DFT results

We ran ωB97M-V//r2SCAN+rVV10 on the reaction Hf(CH3COO)3* + F* + CH3COOH(g) → Hf(CH3COO)4* + HF(g) at a top Hf atom (originally bonded to 6 F; already out on the surface, 6.3 Å from its lattice site) on F-terminated m-HfO₂(1̄11) (18.3 F nm⁻²) (rebuilt surface, 1.31 nm² simulation cell) (remark: not checked against measurements; crowded by its periodic images; includes a rearrangement of the surface; the surface has many rebuilt forms, and lower ones may exist; the surface is metastable, as it has a lower form) and found that its reaction energy for uptake of the ligand is -0.32 eV.